Calculated properties

compound, system, method, remark, slab deformation energy [eV], E_def(adsorbate) [eV], "interaction term of the adsorption energy, with adsorbate and surface in their deformed geometries [eV]", nonlocal dispersion component of E_ads [eV]
AlMe3 adsorbed on α-cristobalite SiO2(101) with 4.9 Cl per nm², 0.61 intact molecules per nm², r2SCAN+rVV10, "at best metastable, as a reacted form is lower in r2SCAN+rVV10", 0.05, 0.02, -0.48, -0.29
"Si2H6 adsorbed on hydroxylated α-Al2O3(0001), with 15.3 bridging OH per nm²", "coverage 0.73 per nm², intact", r2SCAN+rVV10, -, 0.01, 0.05, -0.45, -0.24